Computed values

1. dissociation of adsorbed C₂H₂ into 2 adsorbed CH on Ru(0001): r²SCAN+rVV10//rev-vdW-DF2 (remark: not checked against measurements) reaction energy (each species adsorbed separately) -0.53 eV
2. reaction Mo(EtCp)2* → Mo(cyclo[C(CHCH3)CHCHCHCH])(EtCp)* + H* on Mo(110): r²SCAN+rVV10//rev-vdW-DF2 (remark: this method puts whole depositions too far uphill) reaction energy (each species adsorbed separately) -0.62 eV